DFT results

compound  space group  system  functional  remark  isotropic ⁷⁵As hyperfine coupling a [MHz]  axial ⁷⁵As hyperfine coupling b (A∥ = a + 2b) [MHz]
zinc-blende gallium arsenide  #216  H at an interstitial site adjacent to N replacing As (Hᵢ–N_As), charge 0, spin 1/2, about C3v symmetry, nucleus: As with 4 Ga at 2.45 Å, 6.08 Å from the atom with the most spin, mean of 3 alike  DFT-HSE06  the isotropic part lacks core polarization; in a test radical the isotropic part was over 25% off the all-electron value  54.5  6.07